Calculated properties

Task: estimate the PBE0-D3(BJ) result for gaseous ZrCl3(NCO).
Answer: dipole moment 0.19 D, energy of the highest occupied molecular orbital -9.39 eV, calculated HOMO-LUMO energy gap 6.72 eV, E_ZPVE 44.7 kJ/mol, S⦵(298 K) 410 J/(mol K) and harmonic ν̃ of the most intense IR band 2347 1/cm

Task: estimate the ωB97M-V without VV10//ωB97X-D3(BJ) result for gaseous AuH (name: gold monohydride).
Answer: dipole moment 1.76 D